gaseous Ta(SiH3)Cl3, name: trichloro(silyl)tantalum by ωB97M-V//ωB97X-D3(BJ) (remark: not checked against measurements) → IE_ad 7.19 eV
non-crystalline SiO2 with 4.1 surface OH groups per square nanometer, reaction O-H* + MoO2Cl2 → O-MoO2Cl* + HCl at a full inhibitor layer of 1,3-diisopropylimidazol-2-ylidene (bound by IiPr + H* → C9H17N2*; 0.7 per nm²), A = 1.45 nm² per cell by ωB97M-V//r2SCAN+rVV10 (remark: not checked against measurements; from a constrained structure, not a true saddle; one patch of a glass that a learned potential made; the slab has a lower form) → apparent barrier (transition state vs. separated reactants) -0.67 eV, activation energy E_a referenced to the adsorbed state 1.06 eV
amorphous oxide with a metal composition of In:Ga:Zn = 4:1:1, O atom (neighbours Ga at 1.96 Å (which has 4 O), In at 2.11 Å (5 O), In at 2.16 Å (5 O), In at 2.65 Å (6 O); 1.96 Å from the defect) at an O vacancy (charge +2; the missing O was bonded to 3 In and 1 Ga; nearest metals In at 2.2 Å, In at 2.3 Å, In at 2.4 Å, Ga at 2.4 Å and In at 3.1 Å), 1 eV broadening applied, energy calibrant: measured ZnO peak by r2SCAN with a full core hole (remark: such values missed their lab check; a learned potential made the glass) → photon energy at which the O K-edge absorption cross section first reaches 0.25 Mb 531.73 eV, intensity-weighted mean energy of the O K-edge absorption (528–548 eV) 538.45 eV, position of the 1st of 3 absorption peaks at the O K edge 533.7 eV, energy of the 2nd of 3 peaks in the O K-edge XANES 539.9 eV, energy of the 3rd of 3 peaks in the O K-edge XAS spectrum 545.4 eV
am-In2O3, O atom (of a hydroxyl; neighbours In at 2.16 Å (which has 5 O), In at 2.33 Å (5 O), In at 2.34 Å (6 O); H at 0.967 Å; 0.97 Å from the defect) at interstitial H (charge +1; as a hydroxyl; nearest metals In at 2.7 Å, In at 2.7 Å, In at 2.7 Å, In at 2.8 Å and In at 2.9 Å) by r2SCAN ΔSCF (remark: a learned potential made the glass; without the cell's charged background, about 0.2 eV higher per unit of positive charge) → O 1s binding energy relative to the average for oxygen in the defect-free film 1.49 eV
amorphous oxide with a metal composition of In:Ga:Zn = 5:1:3, O atom (bonded to 1 Ga and 2 Zn; 3.02 Å from the defect) at an O vacancy holding one H (charge +1; as H on metal; the missing O was bonded to 1 Ga and 2 Zn; nearest metals Ga at 1.9 Å, Zn at 2.0 Å, Zn at 2.3 Å, In at 3.0 Å and Ga at 3.4 Å) by r2SCAN meta-GGA (remark: not checked against measurements; a learned potential made the glass; without the cell's charged background, about 0.2 eV higher per unit of positive charge; with the core hole its sign may differ) → initial-state O 1s binding energy relative to the average for oxygen in the defect-free film 0.19 eV, initial-state contribution to the O 1s binding energy shift, referenced to the same atom with no defect present 0.20 eV
Sb-substituted 3C-SiC (F-43m) at a doping level of 1.5×10²¹ atoms/cm³ (3.12% of Si lattice positions), periodic dopants in charge state q = 0, undoped lattice parameters from r2SCAN, w/o SOC by HSE06 on r2SCAN geometries (remark: not checked against measurements) → shift of the valence band maximum on doping, referenced to the host atomic cores -0.064 eV, VBM spectral weight 99 %, antimony character of the valence band edge 1.6 %, CBM shift upon doping, with host-core alignment -0.125 eV, Bloch spectral weight of the CB edge 99 %, antimony character of the conduction band edge 8.1 %
the aqueous cleavage of the Si-O bond of Si(OH)3-OAs(OH)2 (a cluster model of arsenic-doped oxide) by OH⁻, 3 further explicit waters, etchant at 1 mol/L, associative path by LC-ωPBE-D3(BJ)/SMD//B3LYP-D4 (remark: this method missed its lab check; the change with temperature is unreliable) → log10 of the Eyring rate constant per bond (s⁻¹) at 80 °C and 1 M etchant 7.0
amorphous oxide with a metal composition of In:Ga:Zn = 5:1:6, O atom (bonded to 3 In and 1 Zn at 2.09 to 2.28 Å), undefected host, quenched structure no. 3 by LAK on r2SCAN geometries (remark: such values missed their lab check; a learned potential made the glass) → ¹⁷O NMR quadrupolar coupling parameter C_Q -1.19 MHz